{"formula": "the reaction H2* → 2 H* on Al-terminated Al3Ti(110) precovered with 21.4 H per nm²", "case": "1.4 nm² cell", "xc": "harmonic transition-state theory on rev-vdW-DF2", "remark": "this method missed its lab check on clean surfaces' barriers; the surface itself rearranges; the barrier may be too high, as the path starts above the reactants' lowest state; the layer rearranges into a higher form than its reference, and a lower one may exist; DFT didn't follow the whole path", "log10 of the backward rate constant in s⁻¹ (300 °C, per site at unit coverages)": 2.9}
{"formula": "N2O* → N2* + O* on Ru(0001) at a DMPD precoverage of 1.3 nm⁻²", "case": "1.59 nm² cell, dmpd: 2,4-dimethylpentadienyl", "xc": "harmonic transition-state theory on optB88-vdW//rev-vdW-DF2", "remark": "the same calculation in rev-vdW-DF2 missed its lab check on clean surfaces' barriers", "log10 of the forward rate constant in s⁻¹ (200 °C)": 12.3, "log10 of the forward rate constant in s⁻¹ (300 °C)": 12.5, "log10 of the forward rate constant in s⁻¹ (400 °C)": 12.6, "log10 of the backward rate constant in s⁻¹ (300 °C, per site at unit coverages)": -10.7, "log10 of the reaction probability per collision from the gas (300 °C, if the layer doesn't block it)": 0.0}
{"formula": "α-Al2O3", "sg": "R-3c, no. 167", "case": "interstitial Fe, net spin 1 μB at charge -1 and 2 μB at charge -2", "xc": "DD-r²SCAN", "remark": "one charge is never the lowest (negative U); the spin is unsure; a lower electronic state was found; such values missed their lab check", "relaxation energy (charge -1, from the geometry of charge -2) [eV]": 1.53}
{"formula": "the reaction Hf(CH3)* → Hf(CH2)* + H* on Hf/N-terminated HfN(100)", "xc": "harmonic transition-state theory on r²SCAN+rVV10//rev-vdW-DF2", "remark": "the same calculation in rev-vdW-DF2 missed its lab check on barriers; the barrier may be too low, as DFT didn't follow the whole path", "log10 of the forward rate constant in s⁻¹ (200 °C)": 7.4, "log10 of the forward rate constant in s⁻¹ (300 °C)": 8.3, "log10 of the forward rate constant in s⁻¹ (400 °C)": 8.9, "log10 of the backward rate constant in s⁻¹ (300 °C, per site at unit coverages)": 4.9}